DFT results

ilmenite-type LiNbO3 (R-3), neutral O vacancy, O-rich | DFT (r2SCAN) | formation energy 5.8 eV
BaFeTeO6 (P312, trigonal), neutral Te-site vacancy (V_Te), μ_Te at the Te-rich limit | r2SCAN+U | formation energy 7.8 eV
InWO4 (Cmmm), neutral O vacancy, O-rich | r2SCAN+U | formation energy 5.1 eV
Ag2SnTe2Se (Cmc21), neutral Se vacancy, Se-rich | r2SCAN+rVV10 | formation energy 1.4 eV